Computed values

Q: What does r2SCAN + spin-orbit coupling give for BaZnAsF in P4/nmm (remark: The undoped crystal's own electrons and holes change the coefficient by 10 μV/K or more up to 10¹⁸ per cm³ at 600 K and up to 10¹⁹ at 900 K, and the second set's often at heavier doping and lower temperature too. Those values, of which some even have their sign reversed, hang on the gap, and on giving electrons and holes the same relaxation time. r2SCAN usually makes a gap too narrow. HSE06 gives these bands a gap of 0.91 eV)?
A: The undoped thermopower at 300 K with ∇T along a is -370 μV/K, the undoped thermopower at 600 K with ∇T along a is -215 μV/K, the undoped thermopower at 900 K with ∇T along a is -145 μV/K, the undoped c-axis Seebeck coefficient at 300 K is -922 μV/K, the undoped c-axis Seebeck coefficient at 600 K is -482 μV/K and the undoped c-axis Seebeck coefficient at 900 K is -324 μV/K.

Q: What does HSE06 + spin-orbit coupling give for Cu3VO4 in I-42m?
A: The undoped thermopower at 900 K with ∇T along a is -623 μV/K and the undoped c-axis Seebeck coefficient at 900 K is -488 μV/K.